Within GAM, SrY2Te4 [No. 10] is found to have a computed bandgap energy of 0.88 eV.
Within vdW-DF2, L12 TiIr3 [No. 221] (P = 5 GPa) is found to have a computed bandgap energy of 0.00 eV.
Within evGW0@r²SCAN, half-Heusler ZrNiGe [F-43m] is found to have a computed bandgap energy of 1.30 eV.
Within DFT-r2SCAN, La2CdSi [No. 225] is found to have a computed bandgap energy of 0.00 eV.
KNaLi2Be4Sb4 [C2/m] was studied in DFT-r2SCAN (remark: doubtful: this method may have relaxed the cell to another structure than the given one), where its computed bandgap energy equals 0.70 eV.
Within DFT-HSE06, NbTi3C2 [Pm] is found to have a computed bandgap energy of 0.00 eV.
Within mTASK, α-PbO [No. 129] (+3% biaxial strain parallel to (110), zero out-of-plane strain) is found to have a computed bandgap energy of 2.90 eV. In the lab, unstrained PbO (α-PbO litharge, tetragonal, P4/nmm) shows a band gap of 1.92 eV.
Within DFT-r2SCAN, YBiCu2O4 [No. 187] (periodic 2/2 multilayer) is found to have a computed bandgap energy of 0.98 eV.
GaAl5P5As [Cm] (+1% biaxial strain in the (001) plane) was studied in r²SCAN+D3(BJ), where its computed bandgap energy equals 1.79 eV.
HgCN2 [No. 14] (under biaxial strain of -1.5% in the (010) plane) was studied in CAM-B3LYP, where its computed bandgap energy equals 6.19 eV.
Cu2InGaSe4 [No. 82] was studied in M06-2X, where its computed bandgap energy equals 4.02 eV.
SrGaTaSe5 [C2/c] was studied in DFT-HSE06, where its computed bandgap energy equals 0.29 eV.